Simulation summary

When a freestanding (010)-oriented antipolar Pbca Hf0.5Zr0.5O2 thin film with a thickness of 6 cation layers (indexed on a 10.0 × 5.2 × 5.1 Å cell, Hf and Zr in alternate planes, with 5 H2O taken up on each face per 51 Å² cell) is calculated with r2SCAN+rVV10 (remark: not checked against measurements; some molecules are loosely bound and turn easily; sensitive to the arrangement of H), the Δd_1,2/d_bulk (cation layers counted from the higher-vacuum-level face) is 0.6 %, the Δd_2,3/d_bulk (cation layers counted from the higher-vacuum-level face) is 0.0 %, the Δd_3,4/d_bulk (cation layers counted from the higher-vacuum-level face) is 0.0 %, the Δd_4,5/d_bulk (cation layers counted from the higher-vacuum-level face) is 0.0 % and the Δd_5,6/d_bulk (cation layers counted from the higher-vacuum-level face) is 0.6 %.
We ran r2SCAN+rVV10 on a free-standing (100) slab of monoclinic (P21/c) HfO2 with 6 cation layers (with 1 × (O replaced by 2 Cl) on each face per 27 Å² cell) (remark: not checked against measurements) and found that its relative change in interlayer spacing from the bulk value for cation layers 1 and 2 (layer 1 at the surface, mean of the two faces) is 4.1 %, its relative change in interlayer spacing from the bulk value for cation layers 2 and 3 (layer 1 at the surface, mean of the two faces) is -0.1 % and its relative change in interlayer spacing from the bulk value for cation layers 3 and 4 (layer 1 at the surface, mean of the two faces) is 0.0 %.
When a free-standing (101) film of 8 cation layers cut from polar orthorhombic (Pca21) ZrO2 (polar axis c, with 3 HCl taken up on each face per 37 Å² cell) is calculated with r2SCAN+rVV10 (remark: not checked against measurements; it may have no barrier to the lower form; only metastable), the cation layer 1–2 spacing change vs. bulk (layer 1 at the positive polar face) is 3.6 %, the cation layer 2–3 spacing change vs. bulk (layer 1 at the positive polar face) is 15.8 %, the cation layer 3–4 spacing change vs. bulk (layer 1 at the positive polar face) is -7.4 %, the cation layer 4–5 spacing change vs. bulk (layer 1 at the positive polar face) is 3.0 %, the cation layer 5–6 spacing change vs. bulk (layer 1 at the positive polar face) is 0.7 % and the cation layer 6–7 spacing change vs. bulk (layer 1 at the positive polar face) is 1.3 %.